First-principles data

4H-CSi (No. 186), complex of substitutional vanadium on the Si site and a vacancy on the C sublattice, 4H polytype, charge +1, spin 1, on the hexagonal site of C and the hexagonal site of Si, about C3v symmetry, nucleus: Si with 4 C at 1.88 to 1.91 Å, 5.23 Å from the atom with the most spin, mean of 6 alike by DD-PBE0 on HSE06 geometries (remark: rough, as it's sensitive to the k-mesh; the isotropic part lacks core polarization) => isotropic part of the ²⁹Si hyperfine tensor -1.10 MHz, anisotropic part b of the silicon-29 hyperfine interaction (where A∥ = a + 2b) -0.56 MHz